DFT results

MgCd2Y3Au2Ag [Amm2, orthorhombic] was studied in DFT (LDA) (remark: doubtful: it includes the strain energy of another functional's geometry), where its excess enthalpy over a mechanical mixture of P-62m Mg3Y3Au2Ag and P-62m Cd3Y3Au2Ag equals -11.91 meV per atom.